DFT results

Task: estimate the r2SCAN result for a Cl-on-O substitution (Cl_O) (next to 2 Ti) in Ti2NbSr3O9 (P-3m1) (1 out of 27).
Answer: ΔE_sub 3.77 eV

Task: estimate the r2SCAN result for a Cu-on-Rh substitution (Cu_Rh) in Rh3Ti (Pm-3m) (1 out of 24).
Answer: ΔE_sub 0.50 eV

Q: What does r2SCAN give for a Ti-on-Hf substitution (Ti_Hf) in ZrHfAsP (P-3m1) (1 out of 8)?
A: The ΔE_sub is 0.34 eV.

Task: estimate the r2SCAN result for a Fe-on-Mg substitution (Fe_Mg) in Sc3MgS (Pm-3m) (1 out of 8) (remark: doubtful: it includes the strain energy of another functional's geometry).
Answer: ΔE_sub 1.63 eV

Q: What does PBEsol give for a Fe-on-Sn substitution (Fe_Sn) in SnCu3 (P6_3/mmc) (1 out of 6)?
A: The ΔE_sub is 1.15 eV.

Q: What does PBEsol give for a N-on-O substitution (N_O) in CuSO4 (P-42c) (1 out of 16) (remark: doubtful: the cells may differ in a second way, such as a distortion that only some of them made, so their differences needn't come from the stated change)?
A: The ΔE_sub is 2.87 eV.

Task: estimate the PBEsol result for Zn substituting for Mn in CsMnF4 (P4/n) (1 in 4).
Answer: ΔE_sub 0.71 eV

Q: What does r2SCAN give for a Ni-on-As substitution (Ni_As) in AsNbO4 (P-1) (1 out of 6) (remark: doubtful: it includes the strain energy of another functional's geometry)?
A: The ΔE_sub is 2.63 eV.

Task: estimate the r2SCAN+rVV10 result for Cd substituting for Ca in CaSc2O4 (Cmcm) (1 in 6).
Answer: ΔE_sub 4.34 eV

Task: estimate the HSE06 result for Pb substituting for Bi in Pd2AuBi (Fm-3m) (1 in 8) (remark: doubtful).
Answer: ΔE_sub -0.15 eV

Task: estimate the SOGGA result for an Ag-on-Pd substitution (Ag_Pd) in Zn2PdMg5 (Fmmm) (1 out of 4).
Answer: ΔE_sub 0.82 eV

Task: estimate the HSE06 result for I substituting for Se (site 2 of 3) in MgSn4Se5 (C2/m) (1 in 15) (remark: doubtful: the cells may differ in a second way, such as a distortion that only some of them made, so their differences needn't come from the stated change).
Answer: ΔE_sub 0.88 eV

Task: estimate the PET-OMat-S (machine-learned potential) result for an As-on-Sb substitution (As_Sb) in B2 USb (1 out of 16).
Answer: ΔE_sub -0.52 eV

Task: estimate the r2SCAN+D3(BJ) result for a La-on-vanadium substitution (La_V) in 1T-VSe2 (P-3m1) (1 out of 9).
Answer: ΔE_sub -0.85 eV

Task: estimate the HSE06+D3(BJ) result for an I-on-S substitution (I_S) (site 3 of 8) in Sn3NbS8 (P3m1) (1 out of 24) (remark: doubtful: the cells may differ in a second way, such as a distortion that only some of them made, so their differences needn't come from the stated change).
Answer: ΔE_sub 0.93 eV

Q: What does HSE06 give for a Br-on-S substitution (Br_S) (site 2 of 3) in CuY3SiS7 (P6_3) (1 out of 14)?
A: The ΔE_sub is 1.98 eV.

Q: What does r2SCAN give for a Nb-on-vanadium substitution (Nb_V) (site 1 of 9) in V9Te8 (P1) (1 out of 18)?
A: The ΔE_sub is -0.13 eV.

Q: What does PBEsol give for a Hf-on-La substitution (Hf_La) (site 1 of 2) in PtLa6Se5 (C2/m) (1 out of 18)?
A: The ΔE_sub is 2.28 eV.

Q: What does HSE06 give for a Sb-on-As substitution (Sb_As) (site 5 of 6) in Ga5BAs6 (P1) (1 out of 24)?
A: The ΔE_sub is -0.01 eV.

Task: estimate the HSE06 result for a Cu-on-Ag substitution (Cu_Ag) in Mo2AgLaO8 (I-4) (1 out of 4) (remark: doubtful: it includes the strain energy of another functional's geometry).
Answer: ΔE_sub 0.40 eV

Task: estimate the r2SCAN+D3(BJ)+SOC result for a Mg-on-Na substitution (Mg_Na) in TlNaO2 (I4_1/amd) (1 out of 8) (remark: doubtful: it includes the strain energy of another functional's geometry).
Answer: ΔE_sub -1.67 eV

Task: estimate the HSE06 result for Mg substituting for Ag (6-fold site) in LaAg5 (P6/mmm) (1 in 30) (remark: doubtful).
Answer: ΔE_sub -0.13 eV

Q: What does r2SCAN give for Cl substituting for O (site 6 of 6) in Ca2LaNbO6 (Pc) (1 in 24)?
A: The ΔE_sub is 3.30 eV.

Task: estimate the r2SCAN result for Sr substituting for Y in YB4 (P4/mbm) (1 in 8).
Answer: ΔE_sub 1.51 eV

Q: What does PBEsol give for Ni substituting for Cu in LaCuZnGa2 (I-4m2) (1 in 5)?
A: The ΔE_sub is -0.09 eV.

Q: What does HSE06 give for a S-on-Sb substitution (S_Sb) in InSb (P3m1) (1 out of 18) (remark: doubtful)?
A: The ΔE_sub is 0.25 eV.

Q: What does r2SCAN give for a Mg-on-Sn substitution (Mg_Sn) in NiAs-type CuSn (P6_3/mmc) (1 out of 16)?
A: The ΔE_sub is -0.21 eV.

Task: estimate the r2SCAN result for a Zr-on-vanadium substitution (Zr_V) in Mo6VTi (P4/mmm) (1 out of 4).
Answer: ΔE_sub 0.75 eV

Task: estimate the SevenNet-l3i5 (machine-learned potential) result for Mo substituting for Hf (4-fold site) in Hf2Ti6C5 (Cm) (1 in 4).
Answer: ΔE_sub 0.75 eV

Q: What does r2SCAN give for an In-on-Cr substitution (In_Cr) in L12 Pt3Cr (1 out of 8)?
A: The ΔE_sub is -0.25 eV.

Task: estimate the PET-OMAD-S (machine-learned potential) result for Ga substituting for Ti in Ti3Pt (Pm-3n) (1 in 24).
Answer: ΔE_sub 0.00 eV

Q: What does HSE06 give for Sc substituting for Zr (site 3 of 3) in HfZr5In6 (Immm) (1 in 15) (remark: doubtful: it includes the strain energy of another functional's geometry)?
A: The ΔE_sub is -0.05 eV.